Computed values

rhombohedral In2Zn2O5 (No. 160) by PBEsol → volume 12.9 Å³/atom
Ta2Nb2AsP3 (Pmm2) by HSE06 → volume 16.0 Å³/atom